With binary-encounter-Bethe (BEB) theory on G0W0 levels//ωB97X-D3(BJ), we obtain for gaseous InMe(nBu) (name: butyl(methyl)indium) (remark: this method missed its lab check) a maximum total ionisation cross section by electron impact of 20.4 Å².